DFT results

a 5-atom Bi cluster on W(110), with half a layer of O in threefold hollows (2×1), lowest flat-lying form by r2SCAN+rVV10 (remark: the flat form isn't level) => shortest Bi-Bi distance within the cluster 3.03 Å, shortest distance to a surface O atom 2.27 Å, net Bader charge on the cluster 0.53 e, net Hirshfeld spin moment on the cluster 0.0 μB, adhesion energy against the free cluster frozen in this shape (positive if bound) 8.76 eV
Bi2 adsorbed on single-layer 1T-SnS₂, lowest heaped or upright form by r2SCAN+rVV10 => shortest Bi-Bi distance within the cluster 2.67 Å, shortest distance to a surface S atom 3.58 Å, net Bader charge on the cluster 0.10 e, net Hirshfeld spin moment on the cluster 0.2 μB, adhesion energy against the free cluster frozen in this shape (positive if bound) 0.27 eV
Bi_3 cluster on the clean RuAl(110) surface, lowest flat-lying form by PBEsol => shortest Bi-Bi distance within the cluster 3.38 Å, shortest distance to a surface Ru atom 2.64 Å, net Bader charge on the cluster 0.25 e, net Hirshfeld spin moment on the cluster 0.0 μB, adhesion energy against the free cluster frozen in this shape (positive if bound) 9.84 eV
6-atom Bi cluster on the clean buckled-dimer Si(100)-p(2×2) surface, lowest heaped or upright form by r2SCAN+rVV10 => shortest Bi-Bi distance within the cluster 3.00 Å, shortest distance to a surface Si atom 2.65 Å, net Bader charge on the cluster 0.16 e, net Hirshfeld spin moment on the cluster 0.0 μB, adhesion energy against the free cluster frozen in this shape (positive if bound) 9.89 eV